Simulation summary

| Compound | Case | Method | Remark | Result |
|---|---|---|---|---|
| gas-phase ion-pair formation e⁻ + GeHMe → GeMe⁺ + H⁻ + e⁻ | - | ωB97M-V//ωB97X-D3(BJ) | not checked against measurements | 0 K thermochemical limit for the reaction 9.02 eV |
| vacuum-separated Hf₀.₅Zr₀.₅O₂ (1̄01) slab containing 8 cation layers and constructed from the monoclinic structure (space group P21/c) | alternately stacked hafnium and zirconium planes, uncoated | r²SCAN+rVV10 | not checked against measurements | interlayer separation Δz between cation planes 1 and 2 (plane 1 at the surface, two-face average) 1.733 Å; interlayer separation Δz between cation planes 2 and 3 (plane 1 at the surface, two-face average) 1.860 Å; interlayer separation Δz between cation planes 3 and 4 (plane 1 at the surface, two-face average) 2.009 Å; interlayer separation Δz between cation planes 4 and 5 (plane 1 at the surface, two-face average) 1.902 Å |